Simulation summary

* VN (P-6m2), dissolved La, rich limits set by the pure elements or spontaneous vacancies, ignoring other compounds: PBEsol on r²SCAN geometries (remark: the same calculation in r2SCAN missed its lab check; this route is in doubt) activation energy for V-vacancy-mediated diffusion at equilibrium under V-rich conditions, referenced to the most stable site 6.18 eV, activation energy for V-vacancy-mediated diffusion at equilibrium under N-rich conditions, referenced to the most stable site 3.42 eV